BIr in Cmcm / rev-vdW-DF2 / volume per atom: 11.4 Å³/atom
β-Si<sub>3</sub>N<sub>4</sub> (0001) surface with NH<sub>2</sub> and NH densities of 6.0 and 6.0 nm⁻², respectively, reaction N-AlEt2* + NH3 → N-AlEt(NH2)* + C2H6 (co-reactant's ligand exchange; following N-H* + AlEt3 → N-AlEt2* + C2H6; the grafted Al is bonded to one N and two NH2 of the surface), in-plane supercell area 1.50 nm² / rev-vdW-DF2//r2SCAN+rVV10 (remark: r2SCAN+rVV10 missed its lab check on barriers; a higher saddle may lie on the way; a lower path may exist) / forward reaction barrier from the adsorbed state: 1.64 eV / apparent barrier referenced to separated reactants: 1.33 eV / reverse reaction barrier relative to the adsorbed product state: 2.51 eV
CsCl-type AgLi, (110)-oriented single crystal, current direction [001], completely diffuse boundary scattering at the surfaces / r2SCAN + a Boltzmann size-effect model (remark: not checked against measurements; its bulk resistivity comes from a calculation that missed its lab check) / electrical resistivity at T = 295 K for a square cross-section interconnect line with 5 nm width: 21.3 μΩ·cm / electrical resistivity at T = 295 K for a square cross-section interconnect line with 10 nm width: 14.2 μΩ·cm / electrical resistivity at T = 295 K for a square cross-section interconnect line with 20 nm width: 10.7 μΩ·cm
Ba4Bi3 in I-43d, r2SCAN structure / LAK + Boltzmann transport with a constant mean free path (remark: the same calculation in r2SCAN missed its lab check; without dispersion, so weakly bound layers or chains may lie too far apart) / apparent charge-carrier density from the modulus of the mean Hall constant at 295 K: 0.421 ×10²² cm⁻³ / Hall mobility per nm of mean free path at 295 K: 3.33 cm2/V·s
wurtzite AlN in P6<sub>3</sub>mc, point defect As<sub>N</sub>, charge +1, spin 1/2, about C3v symmetry, nucleus: Al with 4 N at 1.88 to 1.90 Å, 3.61 Å from the atom with the most spin, mean of 6 alike / DD-PBE0 on HSE06 geometries (remark: the isotropic part lacks core polarization) / ²⁷Al Fermi contact coupling A<sub>iso</sub>: -1.93 MHz / axial part b of the aluminum-27 hyperfine interaction (A∥ = A<sub>iso</sub> + 2b): 0.29 MHz
methyl-functionalized amorphous SiO<sub>2</sub> (model of SiOCH) with 2.8 Si-CH<sub>3</sub>/nm² and 1.4 OH/nm², reaction O-H* + SiH3Me → O-SiH2Me* + H2 (SiH3Me = methylsilane), in-plane cell area 1.45 nm² / r2SCAN+rVV10 (remark: one patch of a glass that a learned potential made; the slab may have a lower form) / H-H separation at the saddle point (bond formed in the reaction): 1.18 angstrom / d<sub>TS</sub>(Si–O) of the bond formed in the reaction: 1.93 angstrom / O–H separation at the saddle point for the bond that breaks: 1.10 angstrom / Si–H separation at the saddle point for the bond that breaks: 1.70 angstrom / TS imaginary frequency (lower bound): 1007 cm⁻¹ / zero-point vibrational energy (ZPVE) correction to the transition-state energy vs separated reactants: -0.05 eV
tetragonal ZrO<sub>2</sub> in P42/nmc with Sn at 3.12% of the cation sites and uncompensated O vacancies at 3.12% of the O sites, zero external stress, random alloy modelled by one Zr<sub>31</sub>SnO<sub>62</sub> SQS / r2SCAN+rVV10 (remark: this method missed its lab check) / total energy relative to the ferroelectric orthorhombic phase (Pca21): 3.0 meV per formula unit
B3 AlAs, Vac<sub>As</sub>–C<sub>As</sub> complex, most stable geometry for each charge state / hybrid DFT (HSE06) (remark: the pair may not be bound; it may have changed its form; not checked against measurements) / charge transition level ε(0/-2) relative to the VBM at -2% biaxial strain in the (001) plane, most favorable defect orientation: 1.414 eV / defect level E(0/-2) − E<sub>v</sub> in the most stable orientation, uniaxially stressed along [110] to -1% strain: 1.592 eV
TiO<sub>2</sub> (anatase, 8 f.u.) with Ga on 1 of the Ti sites and Cl on 1 of the O sites, most stable arrangement identified, P1 cell fully relaxed at 0 GPa / DFT (LDA) (remark: not checked against measurements) / calculated energy gap: 2.48 eV
Hf(NMe2)4 adsorbed on chlorinated rutile TiO2(110), with 2.6 terminal Cl and 2.6 bridging Cl per nm², intact molecule, surface coverage 0.87 nm^-2 / RPBE-D3//r2SCAN+rVV10 (remark: not checked against measurements; partly dissociated, with a bond stretched by over 18%; the gap nearly closes, so it's sensitive to the cell and method; depends on the slab's thickness; at best metastable, as a reacted form is lower in r2SCAN+rVV10) / adsorption energy (negative if bound): -1.08 eV
(111) surface of cubic bixbyite In<sub>2</sub>O<sub>3</sub>, initially clean, following adsorption of 1.7 HCl nm⁻², 1.78 nm² slab cell / r2SCAN+rVV10 / E<sub>HOMO</sub> of the slab (vs. vacuum level): -6.44 eV / LUMO level of the slab relative to vacuum: -4.99 eV
rock salt GaN with Y on 33.3% of the cation sites, stress-free, one quasi-random Ga32Y16N48 cell / HSE06 on r2SCAN+rVV10 geometries (remark: not checked against measurements) / VBM relative to wurtzite, aligned at the anions: 0.54 eV / conduction band edge position relative to the wurtzite conduction band edge, aligned at the anions: -0.02 eV
(2×2) reconstruction of clean GaAs(111)A, reaction In(CH3)3(g) → In(CH3)2* + CH3* (dissociative adsorption; In(CH3)2 goes to the As atom and CH3 to the Ga atom) at two bonded surface atoms (bare Ga and bare As), in-plane supercell area 1.66 nm² / r2SCAN+rVV10 (remark: not checked against measurements) / binding energy before reaction (negative if bound): -0.79 eV / reaction energy from separated reactants to product: -1.67 eV
GeLuPd<sub>2</sub> in Pnma, DFT structure at the r2SCAN level, a axis longest and c shortest / DFT (r2SCAN) / average Fermi velocity: 4.20 ×10⁵ m/s
bare Cu(111) surface, F atom (in F3Ge; bonded to Ge, and to Cu of the surface; one of 2 alike) of reacted GeF4 (split into F3Ge (on Cu) and F (on Cu)), adsorbed at an areal density of 1.14/nm² / PBEsol ΔSCF on r2SCAN+rVV10 geometries (remark: not checked against measurements; other products may be lower) / BE(F 1s) + Φ(adsorbate-free surface) − BE(F 1s, F bonded to Ge in GeF<sub>4</sub> gas): -4.85 eV
the first intermediate in the aqueous cleavage of the Si-Cl bond of SiCl3-Cl by water, 3 further explicit waters, in pure water, associative path; at this point: adduct / ωB97M-V/SMD//B3LYP-D4 / Si–Cl(leaving group) Wiberg bond index: 0.80 / partial charge on the central Si from IAO population analysis: 1.24 e / IAO atomic charge on the departing Cl atom: -0.37 e / Wiberg bond index of the newly formed Si–O bond: 0.47
amorphous Si<sub>2</sub>N<sub>2</sub>O with surface coverages of 1.7 nm⁻² for NH<sub>2</sub>, 3.4 nm⁻² for OH and 3.4 nm⁻² for NH, reaction N-H* + Hf(NMe2)4 → N-Hf(NMe2)3* + HNMe2 (Hf(NMe2)4 = tetrakis(dimethylamido)hafnium), in-plane cell area 1.18 nm² / HSE06-D3(BJ)//r2SCAN+rVV10 (remark: r2SCAN+rVV10 missed its lab check on barriers; its edge-sharing tetrahedra may be unusually reactive; one patch of a glass that a learned potential made; the saddle may be that of another motion; the slab has a lower form) / transition-state energy referenced to the reactants at infinite separation: -1.16 eV
gaseous Mo(NtBu)2Cl, name: bis(tert-butylimido)chloromolybdenum / ωB97X-D3(BJ) / ZPE correction: 6.968 eV
N<sub>2</sub> molecule at an interstitial site in amorphous InGaZnO with an In:Ga:Zn ratio of 4:2:3, defect charge 0, in molecular form as N<sub>2</sub>, without metal–nitrogen bonding / DFT (r2SCAN) (remark: a learned potential made the glass) / d(N–N): 1.096 angstrom / largest harmonic vibrational wavenumber with only the defect atoms free to move: 2350 cm⁻¹ / average Bader effective charge of the N in question: -0.07 e
gaseous GaH3(NH3), name: amminetrihydridogallium / ωB97M-V//ωB97X-D3(BJ) / proportion of H 1s character in the vertically ionised molecular orbital: 67 % / proportion of Ga 4p character in the vertically ionised molecular orbital: 28 % / contribution from outside the free atoms' occupied shells to the orbital emptied by vertical ionisation: 4 % / root-mean-square (RMS) radius of the orbital from which the electron is removed in vertical ionization: 1.7 angstrom
Si(100)-(2×1) surface made up of H–Si–Si–NH<sub>2</sub> dimers with all NH<sub>2</sub> groups on one side of the row, band of the symmetric N-H stretch of NH2 bonded to Si (4 modes per cell) at the reacting site before the step N-H* + MoO2Cl2 → N-MoO2Cl* + HCl, 1.2 nm² per periodic cell / r2SCAN+rVV10 / intensity-weighted mean harmonic frequency: 3477 cm⁻¹ / anharmonic wavenumber estimated from a Morse potential: 3318 cm⁻¹ / ω<sub>harm</sub> (D in place of H): 2513 cm⁻¹
gaseous Ta(O)Me2, name: dimethyloxotantalum / ωB97M-V//ωB97X-D3(BJ) / Ta 5d character of the excess-electron orbital in the relaxed anion: 60 % / Ta 6s character of the excess-electron orbital in the relaxed anion: 31 % / share of the attached electron's orbital in the relaxed anion not accounted for by the isolated atoms' occupied shells: 5 % / excess-electron orbital RMS radius (optimised anion): 1.9 angstrom
atomic H adsorbed on bare hexagonal La2O3(0001), coverage 0.83 per nm² / r2SCAN+rVV10 / total Bader charge summed over the adsorbate atoms, net of nuclear charge: 0.52 e / vacuum level shift upon adsorption: 0.62 eV / magnitude of the net Hirshfeld spin moment on the adsorbate: 0.06 Bohr magnetons
stack of α-In2Se3 (fourfold side down), α-In2Se3 (fourfold side down) and α-In2Se3 (fourfold side up) (bottom to top) in AbBcA CbBaC AcBbA stacking, stacking listed bottom to top, anions in uppercase / optB86b-vdW (remark: not checked against measurements; rough, as the gap is nearly or fully closed) / Δz between the facing atomic planes of layers 1 and 2 (bottom layer = 1): 2.972 angstrom / Δz between the facing atomic planes of layers 2 and 3 (bottom layer = 1): 3.004 angstrom
H/Ru(0001) (1 ML, fcc hollow), C atom (in C2H3; bonded to 2 H and C, and to Ru of the surface) of reacted C2H2 (turned into C2H3 (with H from the slab, on Ru)), adsorbed at an areal density of 0.99/nm² / RPBE ΔSCF on r2SCAN+rVV10 geometries (remark: other products may be lower) / C 1s XPS peak position on a Fermi-referenced binding-energy scale calibrated with one measured line: 283.67 eV
GaInO<sub>4</sub>Zn in P2/m, Vac<sub>Zn</sub>–Ga<sub>Zn</sub> complex, Ga and Zn ordered in rows, charge 0, spin 1/2, about Cs symmetry, nucleus: Ga with 5 O at 1.88 to 2.05 Å, part of the defect, 4.85 Å from the atom with the most spin / hybrid DFT (HSE06) (remark: this charge is never the stable one; the isotropic part lacks core polarization) / smallest-magnitude principal value of the ⁶⁹Ga hyperfine tensor: -1.62 MHz / gallium-69 hyperfine parameter along the principal axis of second-strongest coupling: -2.13 MHz / gallium-69 hyperfine parameter along the principal axis of strongest coupling: -2.16 MHz
Cl solute at an asymmetric Σ75 (3 -4 0)/(2 -11 10) boundary (θ = 52.2°) in BCC Mo, lowest arrangement found, 1.34 solute atoms per nm² / LAK + Landauer transport (remark: the same calculation in r2SCAN missed its lab check on pure metals' clean boundaries; the solute changed the boundary's structure; a lower structure may exist) / ΔRA relative to the clean boundary: 0.056 fΩ m² / specific resistance: 1.05 fΩ m² / ⟨R⟩ for electrons impinging from the (3 -4 0) grain: 54.9 % / ⟨R⟩ for electrons impinging from the (2 -11 10) grain: 54.2 % / areal Landauer conductance: 0.5169 ×10¹⁵ S/m²
H⁻ production by DEA to gas-phase SnH(OH)2 with Sn(OH)2 as the neutral fragment / B2GP-PLYP-D3(BJ)//ωB97X-D3(BJ) (remark: not checked against measurements) / thermodynamic energy threshold E<sub>thr</sub> at 0 K: 0.26 eV
bare Ir(111) surface, C atom (in C6H18HfN3; bonded to 3 H and N; C-N 1.47 Å; one of 5 alike) of the adsorbed product of the step Hf(NMe2)4 → Hf(NMe2)3* + NMe2*, adsorbed at an areal density of 0.98/nm² / PBEsol ΔSCF on r2SCAN+rVV10 geometries (remark: not checked against measurements; the product may have lower forms) / C 1s XPS chemical shift vs. C bonded to 3 H and N in tetrakis(dimethylamido)hafnium vapor with the work function of the adsorbate-free surface added: -0.09 eV
gaseous RuI3, name: ruthenium triiodide / binary-encounter-Bethe (BEB) theory on Hartree-Fock orbitals with an ωB97M-V threshold (remark: not checked against measurements; Hartree-Fock's electronic state may differ from DFT's) / ⟨σ<sub>ion</sub> v⟩ for Maxwellian electrons at kT_e = 2 eV: 8.9e-16 m³/s / ⟨σ<sub>ion</sub> v⟩ for Maxwellian electrons at kT_e = 3 eV: 6.6e-15 m³/s / ⟨σ<sub>ion</sub> v⟩ for Maxwellian electrons at kT_e = 5 eV: 3.8e-14 m³/s / ⟨σ<sub>ion</sub> v⟩ for Maxwellian electrons at kT_e = 10 eV: 1.7e-13 m³/s
clean 2×1 two-atomic-layer Ge film on Si(001), neutral Ga atom on Si's site, in-plane supercell area 2.36 nm² / HSE06-D3(BJ)//r2SCAN+rVV10 (remark: r2SCAN+rVV10 missed its lab check; includes a rearrangement of the surface; its electronic state is in doubt) / layer-9-to-layer-3 segregation energy, beneath-dimer-row position, negative values favour segregation: -0.55 eV
dissociation of adsorbed CHNH<sub>2</sub> into adsorbed CNH<sub>2</sub> and H on Ni/Si-terminated NiSi(010) (b < a < c setting) / harmonic transition-state theory on r2SCAN+rVV10//rev-vdW-DF2 (remark: the same calculation in rev-vdW-DF2 missed its lab check on barriers) / log10(k<sub>1</sub>/s⁻¹), forward step, T = 200 °C: 1.9 / log10(k<sub>1</sub>/s⁻¹), forward step, T = 300 °C: 4.1 / log10(k<sub>1</sub>/s⁻¹), forward step, T = 400 °C: 5.7 / log10 k<sub>b</sub> (s⁻¹ per site, unit coverages) at 300 °C: 4.7